DFT results

Formula; System; Method; Remark; Result
clean Mo(110) surface; "reaction Ru(EtCp)2 → C14H17Ru* + H* (by C-H scission; Ru(EtCp)2 = bis(ethylcyclopentadienyl)ruthenium) at a full inhibitor layer of butanal (bound by butanal → C4H7O* + ½ H2; 5.9 per nm²), 1.54 nm² surface unit cell"; r²SCAN+rVV10; "not checked against measurements; the inhibitors move aside, over an unknown barrier"; ΔE_rxn (separated reactants → adsorbed products) 1.64 eV
the reaction Ni(iPr-dad)2* → Ni(CH3CH(CH3)NCHCHNC(CH3)CH3)(iPr-dad)* + H* on Ni/Si-terminated NiSi(111); iPr-dad: 1,4-diisopropyl-1,4-diazabutadiene; harmonic transition-state theory on optB88-vdW//rev-vdW-DF2; the same calculation in rev-vdW-DF2 missed its lab check on barriers; "lg(k_fwd/s⁻¹) at 200 °C 9.4; lg(k_fwd/s⁻¹) at 300 °C 10.1; lg(k_fwd/s⁻¹) at 400 °C 10.6; log10 of the reverse rate constant in s⁻¹ at 300 °C, per site at unit coverages -14.0; common logarithm of the reaction probability per molecule striking the surface from the gas at 300 °C 0.0"
Si(111), with one H on each top Si atom; F atom (bonded to Si of the surface) of reacted NF3 (split into F2N (on Si) and F (on Si)), coverage 0.87 per nm²; PBEsol ΔSCF on r²SCAN+rVV10 geometries; other products may be lower; F 1s XPS binding energy referred to the vacuum level of the surface before adsorption and calibrated to a single measured peak 690.33 eV
vapor-phase conversion of TaCl5 to Ta(CH3CH(CH3)O)Cl4 by protonolysis with CH3CH(CH3)OH (byproduct HCl); -; CCSD(T)//ωB97X-D3(BJ); the same calculation in ωB97M-V missed its lab check on transition metals' reaction enthalpies; enthalpy change from reactants to products at 298 K -49.1 kJ/mol